Simulation summary

With r²SCAN+rVV10, we obtain for a short-circuited Mo(110)/Hf$_{0.5}$Zr$_{0.5}$O$_2$(001)/Mo(110) capacitor with a polar Pca2_1 film (8 cation planes thick, ordered alloy, bcc Mo strained to fit the film, abrupt single-domain model, polarization counted from cubic fluorite, with Sc in place of all the outermost cations and 1/2 O removed for each outermost cation at its top interface, polarized toward the top interface, planes counted from the interface that the polarization points away from) (remark: not checked against measurements; the film became distorted at an interface) a mean QTAIM charge of the cations in cation plane 7 of 2.65 e and a mean QTAIM charge of the cations in cation plane 8 of 1.90 e.